Simulation summary

TASK predicts that V_Si near the fully strained Si0.5Ge0.5/Si(001) heterointerface (0.7 Å from interface 1 into the Si, bonds to 1 Ge and 3 Si) (remark: one site in one model; shallow levels aren't counted; the defect moves or rebonds away from this site) has a stable charge state q at EF = EV (Si0.5Ge0.5) of -1 e and a stable defect charge state at EF = EC of Si0.5Ge0.5 of -2 e.